First-principles data

When As2S2Se (R-3m) is calculated with rev-vdW-DF2, the elastic tensor component C33 is 44.58 GPa, the elastic tensor component C44 is 26.47 GPa and the Voigt-Reuss-Hill Poisson ratio ν_VRH is 0.227.
We ran HSE03 on ZnTlAs3O6 (R3) and found that its elastic tensor component C33 is 49.67 GPa, its elastic tensor component C44 is 7.87 GPa, its Voigt-Reuss-Hill Poisson ratio ν_VRH is 0.384, its longitudinal sound speed in the polycrystalline material is 2.309 km/s, its shear sound speed (polycrystalline) is 1.002 km/s and its θ_D^el is 127.5 K.
We ran GGA-PBEsol on ZnTiTa (P4/nmm) and found that its elastic tensor component C33 is 185.3 GPa, its elastic tensor component C44 is 59.94 GPa, its intraband plasma frequency ω_p (isotropic average) is 4.344 eV, its intraband plasma frequency ω_p (E ∥ ab) is 4.871 eV, its c-axis unscreened plasma energy is 3.028 eV and its ρ_0λ averaged over transport directions is 10.93 10⁻¹⁶ Ω m².
When HfNbInC (P-3m1) is calculated with GGA-PBEsol, the elastic tensor component C33 is 273.4 GPa, the elastic tensor component C44 is 103.1 GPa, the Voigt-Reuss-Hill Poisson ratio ν_VRH is 0.224, the longitudinal sound speed in the polycrystalline material is 5.420 km/s, the shear sound speed (polycrystalline) is 3.235 km/s and the θ_D^el is 420.3 K.